{"formula": "ferroelectric lithium tantalate", "case": "(11-20) slab, 10.3-Å-thick slab", "xc": "PW91", "EA [eV]": 3.49}